First-principles data

| Compound | Space group | Theory | Result |
|---|---|---|---|
| Ga$_{2}$Zn$_{6}$Ca$_{3}$Sr | R3m, #160 | PET-OMat-S (machine-learned potential) | Hill-averaged shear modulus G$_{H}$ 19.17 GPa; Hill-averaged Young's modulus 47.65 GPa; C$_{11}$ 74.62 GPa; C$_{12}$ 29.32 GPa; C$_{13}$ 20.31 GPa; C$_{33}$ 28.09 GPa |
| GaInPdBa | R3m, #160 | PET-MAD-S 1.6 (machine-learned potential) | Hill-averaged shear modulus G$_{H}$ 21.31 GPa; Hill-averaged Young's modulus 56.35 GPa; C$_{11}$ 92.82 GPa; C$_{12}$ 50.18 GPa; C$_{13}$ 34.78 GPa; C$_{33}$ 64.89 GPa |
| Zn$_{4}$CdS$_{5}$ | R3m, #160 | Stillinger-Weber (force field) | Hill-averaged shear modulus G$_{H}$ 29.28 GPa; Hill-averaged Young's modulus 78.24 GPa; C$_{11}$ 121.8 GPa; C$_{12}$ 56.10 GPa; C$_{13}$ 58.26 GPa; C$_{33}$ 126.6 GPa |
| Ti$_{3}$TaC$_{2}$N$_{2}$ | I4/mmm, #139 | PET-OMAD-S (machine-learned potential) | Hill-averaged shear modulus G$_{H}$ 169.2 GPa; Hill-averaged Young's modulus 415.7 GPa; C$_{11}$ 569.1 GPa; C$_{12}$ 95.05 GPa; C$_{13}$ 101.3 GPa; C$_{33}$ 564.5 GPa |
| In$_{2}$GaAlZn$_{4}$Ba$_{2}$ | Amm2, #38 | PET-MAD-S 1.6 (machine-learned potential) | Hill-averaged shear modulus G$_{H}$ 14.88 GPa; Hill-averaged Young's modulus 40.17 GPa; Poisson's ratio (Hill) 0.350; speed of sound (longitudinal, polycrystalline) 3.276 km s⁻¹; shear sound speed (polycrystalline) 1.573 km s⁻¹; Debye temperature from elastic wave velocities 183.0 K |
| ZnCu2SnTe3Se | Cm | SevenNet-0 (machine-learned potential) | Hill-averaged shear modulus G$_{H}$ 11.91 GPa; Hill-averaged Young's modulus 32.91 GPa; Poisson's ratio (Hill) 0.382; speed of sound (longitudinal, polycrystalline) 3.307 km s⁻¹; shear sound speed (polycrystalline) 1.445 km s⁻¹; Debye temperature from elastic wave velocities 159.7 K |
| Cd$_{2}$Li$_{2}$PSb | R3m, #160 | r2SCAN | Hill-averaged shear modulus G$_{H}$ 29.97 GPa; Hill-averaged Young's modulus 74.59 GPa; C$_{11}$ 87.48 GPa; C$_{12}$ 30.62 GPa; C$_{13}$ 25.79 GPa |
| InBaLiSb$_{2}$ | I$\bar{4}$m2, #119 | PBEsol | Hill-averaged shear modulus G$_{H}$ 16.88 GPa; Hill-averaged Young's modulus 44.04 GPa; C$_{11}$ 73.57 GPa; C$_{12}$ 13.39 GPa; C$_{13}$ 26.63 GPa; C$_{33}$ 57.77 GPa |